trigonal GdGeSbO6 [P312, trigonal] / r²SCAN / site moments (Gd) 6.88 μB
KAg2CuCl6 [P1] / r²SCAN+rVV10 / site moments (Cu) 0.56 μB